Computed values

## Cr1 Ni3 Rh2 in C2/m
r²SCAN results
states at the Fermi level: 1.23 per eV per atom

## CaNi2(O2)(PO4)2 in Fddd
r²SCAN+U results
states at the Fermi level: 0.25 per eV per atom